1. Co segregant at the coincidence interface between Rh(111) and β-Si₃N₄(0001), one solute atom per 1.56 nm², matched at 25:3 surface cells, rotated by 30°, Si3N4 strained by 2% and 2%: r²SCAN (remark: this method missed its lab check; an idealized interface, with no sites tried inside the Si3N4; the host has moments that may be an artifact; includes a transfer of charge that parted faces wouldn't have) Rice-Wang ΔW_sep per solute, solute retained on the cleaved Si₃N₄ surface (< 0 embrittling) 0.54 eV, change in Griffith work of interfacial separation due to the solute, per unit area, solute on the Si₃N₄ free surface after cleavage 0.06 J/m2
2. Cl at an Al site of the [11̄0] Σ9 (221) symmetric tilt grain boundary in RuAl with the CsCl structure, one solute atom per 0.80 nm²: GGA-PBEsol (remark: not checked against measurements) Rice-Wang strengthening energy per solute atom (positive = strengthening, negative = embrittling), solute in its most stable site on either fracture surface -3.64 eV
3. P_Cu substitutional defect at the Σ5 (310)[001] symmetric tilt GB in CuAl₂ (θ), one solute atom per 0.91 nm²: GGA-PBEsol (remark: not checked against measurements) change in Griffith work of interfacial separation per solute atom (Rice-Wang, negative if embrittling), solute kept at the site where cleavage finds it -0.64 eV
4. interfacial In at coincident Mo(001)/TiN(001), one solute atom per 0.79 nm², matched at 8:9 surface cells, rotated by 45°, TiN strained by -0.7% and -0.7%: RPBE (remark: the same calculation in r2SCAN missed its lab check; an idealized interface, with no sites tried inside the TiN) Rice-Wang ΔW_sep per solute, solute retained on the cleaved TiN surface (< 0 embrittling) 0.92 eV